First-principles data

PdCu intermetallic (No. 166), (11-20) surface, 9.4 Å thick layer; GGA-PBEsol; work function: 4.7 eV
ZrAg2In (Fm-3m), (110) surface, 9.5 Å film; HSE; work function: 4.5 eV
barium copper germanide BaCuGe3, (100)-cut slab, film thickness ~9 Å, plane indexed on the ordered lattice, Pt replacing the outermost Cu atoms; optPBE-vdW; work function: 3.9 eV
barium strontium platinum silicide BaSrPtSi (No. 160), (11-20) surface, 8.5 Å thick layer; HSE; work function: 2.5 eV
magnesium lanthanum nickel arsenide MgLaNi2As2 (No. 164), (11-20) surface, 8.2 Å thick layer; r²SCAN; work function: 3.8 eV
(100)-oriented ZrCuSiP surface (No. 129), 5.3 Å thick layer; r²SCAN; work function: 4.7 eV
(110)-oriented CsCl-type LaTl surface (No. 221), 13.9 Å thick layer; LDA; work function: 3.4 eV
(10-10)-oriented C14 Laves phase TiCr2 surface, 8.4 Å thick layer; GGA-PBEsol; work function: 4.1 eV
La3Zn2Al intermetallic (No. 123), (110) surface, 13.0 Å thick layer; r²SCAN; work function: 3.0 eV
cobalt manganese sulfide CoMnS3 (No. 11), (010) surface, 6.5 Å thick layer; LDA (remark: doubtful); work function: 5.3 eV
CoGaGe, (110) film, about 10 Å thick (on the ordered crystal's own axes), with Mn for the outermost Co; GGA-PBEsol; work function: 4.4 eV
Ti2TaNb8 (C2/m), (110) surface, 8.6 Å film; r²SCAN; work function: 3.8 eV
ScAgSn intermetallic (No. 187), (11-20) surface, 11.7 Å thick layer; vdW-DF; work function: 4.0 eV
Ta5Nb6Pd intermetallic (No. 71), (001) surface, 13.7 Å thick layer; HSE; work function: 4.6 eV
(110)-oriented Heusler NbNi2Sn surface, 13.0 Å thick layer; HSE; work function: 4.6 eV
HfTiN2 (I41/amd), (001) surface, 6.5 Å film; r²SCAN; work function: 2.3 eV